First-principles data

Calculations on the (110) surface of In2SiSe (I-42d) with DFT (r2SCAN) yield a surface energy of 0.56 J/m².

With the study of a defect (r²SCAN, against HSE06's band edges), we obtain for the point defect F_i in ordered In0.75Ga1.25O3 (Ia-3d) a defect's formation energy in mid-gap, under the growth that favours it of 2.08 eV and an interstitial's formation energy in mid-gap, from its element of -0.75 eV.

Calculations on LaSbO4 (P21/c) with G0W0@r²SCAN (with r²SCAN's spin-orbit coupling added) yield a computed least direct gap by G0W0 with spin-orbit coupling of 4.62 eV.

Calculations on Ba3Sb2O6 (P-1) (start: HSE06) with G0W0@HSE06 with spin-orbit coupling yield a computed band gap of 4.96 eV.

Calculations on a (001) slab of Ba5(BO3)3Cl (C2221) with DFT (r2SCAN) yield an ionization energy of 3.71 eV.

Calculations on CaCu5-type SrCu5 with DFT (r2SCAN) yield a magnetic moment of 0.00 μB per atom.

With DFT (r2SCAN), we obtain for the point defect H_i in beta-ZrSi a binding energy of one added H atom of -0.13 eV, a volume that one added H atom takes up of 1.0 Å³ and a change of the cell's net moment with one H atom added of 0.00 μB.

With DFT (r2SCAN), we obtain for a (210) slab of HfNiGe (Pnma) (spin polarization neglected) a surface energy of 1.87 J/m².

With the study of adsorption in HSE06 (starting from r²SCAN's structures), we obtain for a (110) slab of AgMg2InS4 (Pmn21) (slab: large) an adsorption energy of CO by HSE06 of -0.43 eV.

Calculations on CdBe15Te8S8 (C2) with r²SCANh yield a computed band gap of 3.10 eV.

With DFT (r2SCAN), we obtain for τ-Mo2Co21B6 a formation energy of -0.13 eV per atom.

Calculations on Ag2HfF6 (P-62m) with DFT (r2SCAN) yield a formation energy of -2.80 eV per atom.

With the study of a defect (r²SCAN, against HSE06's band edges), we obtain for interstitial H in Cd2Si2As3P (C2) a defect's formation energy in mid-gap, under the growth that favours it of 1.59 eV.

Calculations on Ba24Sr7YbO32 (R3m) with r²SCAN0 yield a formation energy of -2.77 eV per atom.

With DFT (r2SCAN), we obtain for the point defect P_i in Mn3CoSi4 (R3) (remark: with the framework broken) a binding energy of one added P atom of -2.64 eV.

Calculations on the (112) surface of TmPdGa2 (Cmcm) with DFT (r2SCAN) yield a surface energy of 1.37 J/m².